{"formula": "Ru2Al3", "sg": "I4/mmm", "case": "dissolved Pt, Δμ_i ≤ 0 and vacancy E_f ≥ 0 as the only bounds on the rich limits, no limits from other compounds", "xc": "optB86b-vdW on r²SCAN geometries", "remark": "the same calculation in r2SCAN missed its lab check; this route is in doubt", "equilibrium E_a for Ru-vacancy-assisted diffusion from the ground-state site, Ru-rich [eV]": 5.45, "Ru-rich equilibrium activation enthalpy of diffusion via V_Al, with its most stable site as the zero of energy [eV]": 3.67, "Al-rich equilibrium activation enthalpy of diffusion via V_Ru, with its most stable site as the zero of energy [eV]": 3.78, "equilibrium E_a for Al-vacancy-assisted diffusion from the ground-state site, Al-rich [eV]": 7.57}